Compound  Space group  Case  Functional  Remark  Franck–Condon energy E<sub>FC</sub> in final charge state 0, from the ground-state geometry of initial charge state -1 [eV]  S<sub>HR</sub> in charge state 0, from the geometry of charge state -1  Energy of the effective phonon mode at charge 0, 1D configuration coordinate for the 0/-1 transition [meV]  Franck–Condon energy E<sub>FC</sub> in final charge state -1, from the ground-state geometry of initial charge state 0 [eV]  S<sub>HR</sub> in charge state -1, from the geometry of charge state 0  Energy of the effective phonon mode at charge -1, 1D configuration coordinate for the 0/-1 transition [meV]
zinc-blende SiGe  F-43m  interstitial B, an ordered alloy, net spin 1 μB at charge 0 and 0 μB at charge -1, in a metastable form at charge -1  DFT-r2SCAN  one charge is never the lowest (negative U); a lower electronic state was found; such values missed their lab check  0.24  23  10  0.23  16  14